[PBEsol on HSE06 geometries] c-BN, vanadium-for-boron substitution, charge 0, spin 1, about Td symmetry, nucleus: B with 4 N at 1.55 to 1.57 Å, 4.44 Å from the atom with the most spin, mean of 12 alike: isotropic ¹¹B hyperfine coupling constant = 0.20 MHz, dipolar hyperfine coupling T of ¹¹B (A∥ = a_iso + 2T) = 0.27 MHz, CQ(¹¹B) = -0.10 MHz, ∫(ρ↑ − ρ↓) dV over the atom's Voronoi cell = 0.000 electrons